{"compound": "orthorhombic MgLi3Ge", "space_group": "Cmcm", "method": "r2SCAN+rVV10", "signed spin polarisation of the current (majority +, minority −) [%]": 0.00, "square root of the Fermi-surface average of v_F² [10⁵ m/s]": 6.82, "minimum directional plasma frequency [eV]": 3.27, "ρ × λ [10⁻¹⁶ Ω m²]": 25.8, "resistivity–mean free path product along the most favorable axis [10⁻¹⁶ Ω m²]": 23.6, "resistivity times electron mean free path along the axis where the product is largest [10⁻¹⁶ Ω m²]": 30.3}
{"compound": "W3Si4", "space_group": "I4/mmm", "method": "PBEsol", "electrical resistivity at 300 K [uOhm cm]": 18.4}
{"compound": "orthorhombic Bi2S3", "space_group": "Pnma", "method": "HSE06, with r2SCAN's spin-orbit correction", "calculated photodiode Eg [eV]": 1.41}
{"compound": "tetragonal ordered Mg0.25Cd0.25Zn0.5Se", "space_group": "I-42m", "method": "G0W0 from r2SCAN (with r2SCAN's spin-orbit coupling added)", "calculated minimum direct band gap (G0W0+SOC) [eV]": 2.70, "calculated offset of the smallest direct gap above the band gap in G0W0 with SOC [eV]": 0.00}